Calculated properties

Crystal	Space group	Method	Field gradient Vzz (Ba) [×10²¹ V/m²]	Field gradient's asymmetry (Ba)	Quadrupole coupling size (Ba) [MHz]	Highest NQR line (Ba) [MHz]	Field gradient Vzz (In) [×10²¹ V/m²]	Field gradient's asymmetry (In)
rhombohedral As1 Ba2 In1 Pt6	#166	r²SCAN	-6.39	0.00	36.5	18.2	-21.0	0.00